DFT results

| compound | space group | functional | remark | result |
|---|---|---|---|---|
| melilite-type BeCa2Si2O7 | - | r2SCAN | signs depend on the cell's orientation | ionic part of the EO coefficient r41 0.01 pm/V; ionic part of the EO coefficient r63 -0.04 pm/V |
| wurtzite-stannite HgCu2SiS4 | - | r2SCAN | signs depend on the cell's orientation | ionic part of the EO coefficient r33 1.66 pm/V; ionic part of the EO coefficient r51 -1.75 pm/V; ionic part of the EO coefficient r13 -0.95 pm/V; ionic part of the EO coefficient r23 -1.54 pm/V; ionic part of the EO coefficient r42 -1.25 pm/V |
| LiNbO3-type zinc metagermanate | - | r2SCAN | signs depend on the cell's orientation | ionic part of the EO coefficient r33 0.50 pm/V; ionic part of the EO coefficient r22 0.34 pm/V; ionic part of the EO coefficient r13 -0.09 pm/V; ionic part of the EO coefficient r51 -0.06 pm/V |
| niobium oxyphosphate (NbO(PO4)) | Pna2_1, no. 33 | r2SCAN | signs depend on the cell's orientation | ionic part of the EO coefficient r23 2.69 pm/V; ionic part of the EO coefficient r33 -0.61 pm/V; ionic part of the EO coefficient r42 0.28 pm/V; ionic part of the EO coefficient r51 0.10 pm/V; ionic part of the EO coefficient r13 0.03 pm/V |
| BeCdSe2 | Pmn2_1, no. 31 | r2SCAN | signs depend on the cell's orientation | ionic part of the EO coefficient r23 -0.26 pm/V; ionic part of the EO coefficient r42 -0.04 pm/V; ionic part of the EO coefficient r51 0.17 pm/V; ionic part of the EO coefficient r13 -0.13 pm/V; ionic part of the EO coefficient r33 -0.20 pm/V |
| CdP2 | I4122 | r2SCAN | signs depend on the cell's orientation | ionic part of the EO coefficient r41 0.00 pm/V |
| Ga2ZnSe2S2 | P1, no. 1 | r2SCAN | signs depend on the cell's orientation | ionic part of the EO coefficient r52 0.33 pm/V; ionic part of the EO coefficient r41 0.35 pm/V; ionic part of the EO coefficient r63 0.21 pm/V; ionic part of the EO coefficient r43 0.12 pm/V; ionic part of the EO coefficient r32 0.05 pm/V; ionic part of the EO coefficient r22 0.11 pm/V |
| CdBeO2 | I-42d | r2SCAN | signs depend on the cell's orientation | ionic part of the EO coefficient r63 1.14 pm/V; ionic part of the EO coefficient r41 1.11 pm/V |